Calculated properties

r²SCAN run on Mg3Zn4S5Se2 (R3m), +3.6% shear strain between [0001] and [11-20] finished: energy difference ΔE with respect to the unstrained lattice = 1.715 meV/atom, shear stress σ_s = 0.698 GPa
MEAM (force field) run on fluorite-type platinum dialuminide (Fm-3m), -1.2% uniaxial strain along [111] finished: energy difference ΔE with respect to the unstrained lattice = 1.917 meV/atom, axial stress under uniaxial loading (tensile positive) = -2.960 GPa
rVV10 run on Na2CdSTe (P3m1), +1.12% shear strain between [1-100] and [0001] finished: energy difference ΔE with respect to the unstrained lattice = 0.145 meV/atom, shear stress σ_s = 0.157 GPa
GFN1-xTB (tight binding) run on Ge3Si (P-4m2), +3% uniaxial strain along [001], other dimensions held finished: energy difference ΔE with respect to the unstrained lattice = 6.884 meV/atom, axial stress under uniaxial loading (tensile positive) = 3.050 GPa